DFT (r2SCAN) run on interstitial F at the Σ3 (112)[1-10] symmetric tilt grain boundary in fluorite CoSi2, 0.96 at/nm² of solute (remark: not checked against measurements) finished: segregation energy relative to the equivalent site in bulk CoSi2 (negative if bound), most stable site = -1.34 eV